DFT results

Task: estimate the r2SCAN+D3(BJ) result for PtSnTiSe6 (P3m1) (ε_biax = +3.6% in the (0001) plane, all other strains zero).
Answer: energy relative to the unstrained cell 29.51 meV/atom and mean in-plane stress, positive in tension 5.235 GPa

Q: What does LDA give for C7Si9 (R3m)?
A: The density of states within about 0.4 eV of the Fermi level is 0.224 states/eV per atom.

Q: What does HISS give for VLuN2 (P63/mmc)?
A: The lowest optical phonon at the zone centre (negative if imaginary) is 80.70 cm⁻¹.

Task: estimate the r2SCAN result for Sc2TiO (P63/mmc).
Answer: density of states within about 0.2 eV of the Fermi level 0.796 states/eV per atom

Task: estimate the HISS result for PtRuO4 (Cmmm) ((001) in-plane biaxial strain of -1.2%) (remark: doubtful: the run may have ended in a false, metastable or unconverged electronic or spin state; without LO-TO splitting).
Answer: highest zone-center phonon 863 cm⁻¹

Q: What does r2SCAN give for hexagonal La2O3?
A: The lattice constant a is 3.935 Å, the lattice constant c is 6.126 Å, the density is 6.585 g/cm³, the mean distance to the nearest neighbour is 2.438 Å and the mean distance from La to its 7 nearest neighbours is 2.533 Å.
As measured, it has a = 3.94, c = 6.13 Å (hexagonal) and a density of 6.51 g/cm³ (hexagonal, X-ray).

Q: What does LDA give for RhAl2 (C2/m)?
A: The density of states within about 0.2 eV of the Fermi level is 0.443 states/eV per atom.

Q: What does PBEsol give for Cu3MoTi4 (P4/mmm)?
A: The magnetic moment is 0.21 μB per atom.

Q: What does HSE06 give for NiPt (R-3m)?
A: The volume is 13.6 Å³ per atom.

Task: estimate the M06 result for SrBa2As2 (P-3m1).
Answer: calculated smallest direct gap 1.788 eV

Task: estimate the r2SCAN result for Fe3Ni5 (P2/m).
Answer: mean distance from Fe to its 12 nearest neighbours 2.503 Å

Q: What does LDA (VWN) give for Ru (Fmm2)?
A: The density of states within about 0.2 eV of the Fermi level is 0.789 states/eV per atom and the mean Fermi velocity is 5.809 10⁵ m/s.